Q: What does MACE-MPA-0 (machine-learned potential) give for a neutral Ag interstitial in NaAg2Br2I (space group P3m1) (24-atom cell, from the pure elements)?
A: The ΔEf is 0.80 eV.

Task: estimate the r2SCAN result for neutral interstitial H in willemite-II Si3N4 (Si-rich limit, 28-atom supercell).
Answer: ΔEf 3.78 eV

Q: What does PBEsol give for a neutral Te monovacancy (next to 1 Te and 2 Zr) in a sheet of ZrTe5 (Zr-rich limit, 36-atom supercell) (remark: doubtful: it includes the strain energy of another functional's geometry)?
A: The ΔEf is 0.40 eV.

Q: What does PBE give for a neutral Hf-on-Zr antisite in HfZr (space group P-6m2) (36-atom cell, Zr-rich) (remark: doubtful: it includes the strain energy of another functional's geometry)?
A: The ΔEf is -0.01 eV.

Task: estimate the PBE+D3(BJ) result for neutral antisite La on the Bi sublattice in LaBiAl2O6 (space group I-42m, tetragonal) (40-atom cell, μi = μi(pure element)) (remark: doubtful: it includes the strain energy of another functional's geometry).
Answer: ΔEf -6.44 eV

Q: What does LDA give for a neutral O vacancy (next to 4 Cu) in Ag3Cu5O4 (space group Cm) (24-atom cell, from the pure elements) (remark: doubtful: it includes the strain energy of another functional's geometry)?
A: The ΔEf is 3.32 eV.

Q: What does PET-OMAD-S (machine-learned potential) give for the neutral Mg self-interstitial in MgGeTi2O6 (space group R3, rhombohedral) (40-atom cell, μi = μi(pure element))?
A: The ΔEf is 0.04 eV.

Q: What does PBE give for a neutral Cd vacancy in Mg2CdZnTe4 (space group P3m1) (32-atom cell, from the pure elements)?
A: The ΔEf is 2.64 eV.

Task: estimate the PBEsol result for a neutral Zn vacancy (site 2 of 2) in CdHgZn2S4 (space group P3m1) (32-atom cell, from the pure elements).
Answer: ΔEf 3.80 eV

Task: estimate the PET-OMat-S (machine-learned potential) result for a neutral N vacancy (next to 4 Hf and 2 Zr) in HfZrN2 (space group P4/mmm) (32-atom cell, from the pure elements).
Answer: ΔEf 3.39 eV

Q: What does PBEsol give for a neutral F vacancy (site 1 of 2) in Y2PF3 (space group Cmmm) (24-atom cell, from the pure elements)?
A: The ΔEf is 5.74 eV.

Task: estimate the r2SCAN result for a neutral Mo monovacancy (site 1 of 2) in MoN (space group P6_3/mmc, hexagonal) (Mo-rich limit, 32-atom supercell).
Answer: ΔEf 1.21 eV

Q: What does PET-OMat-S (machine-learned potential) give for a neutral In vacancy (site 1 of 4) in In4AlGaN6 (space group Cm) (36-atom cell, from the pure elements)?
A: The ΔEf is 5.72 eV.

Task: estimate the LDA result for neutral antisite Re on the Mo sublattice (site 1 of 3) in Mo3ReS7Te (space group P3m1, trigonal) (36-atom cell, μi = μi(pure element)) (remark: doubtful: it includes the strain energy of another functional's geometry).
Answer: ΔEf 1.91 eV

Q: What does PBE give for neutral antisite Se on the Pd sublattice in PtPdSe2S2 (space group P2_1/c, monoclinic) (24-atom cell, μi = μi(pure element)) (remark: doubtful: it includes the strain energy of another functional's geometry)?
A: The ΔEf is 1.68 eV.

Task: estimate the PET-OMat-S (machine-learned potential) result for a neutral Sn monovacancy (next to 1 Ge, 2 Si and 1 Sn) in ordered Sn0.25Ge0.125Si0.625 (space group Cm, monoclinic) (32-atom cell, μi = μi(pure element)).
Answer: ΔEf 1.88 eV

Task: estimate the LDA result for neutral antisite As on the Ga sublattice in GaAs (Ga-rich limit, 32-atom supercell).
Answer: ΔEf 2.83 eV

Task: estimate the PBE result for a neutral Zr-on-Ti antisite (site 2 of 2) in HfZrTi2S8 (space group P3m1) (36-atom cell, from the pure elements) (remark: doubtful: it includes the strain energy of another functional's geometry).
Answer: ΔEf -0.67 eV

Q: What does r2SCAN give for a neutral Ge monovacancy in TiGeO4 (space group P-42_1m, tetragonal) (24-atom cell, μi = μi(pure element))?
A: The ΔEf is 11.21 eV.

Task: estimate the PBE+D3(BJ) result for a neutral Hf monovacancy (site 2 of 2) in ordered Hf0.75Zr0.25Se2 (space group P-3m1, trigonal) (36-atom cell, μi = μi(pure element)).
Answer: ΔEf 7.27 eV

Task: estimate the PBEsol result for a neutral N vacancy (next to 3 Hf and 3 Zr) in HfZr2N3 (space group P-3m1) (24-atom cell, from the pure elements).
Answer: ΔEf 3.66 eV

Q: What does vdW-DF give for neutral antisite Al on the Ga sublattice (site 2 of 2) in Ga2AlAs3 (space group P3m1, trigonal) (24-atom cell, μi = μi(pure element)) (remark: doubtful: it includes the strain energy of another functional's geometry)?
A: The ΔEf is -0.56 eV.

Task: estimate the PBEsol result for neutral antisite P on the Ga sublattice in GaAl2P3 (space group P3m1, trigonal) (24-atom cell, μi = μi(pure element)).
Answer: ΔEf 2.50 eV

Task: estimate the PBE result for a neutral N vacancy in TiMoN (space group P3m1) (27-atom cell, from the pure elements) (remark: doubtful: it includes the strain energy of another functional's geometry).
Answer: ΔEf 2.84 eV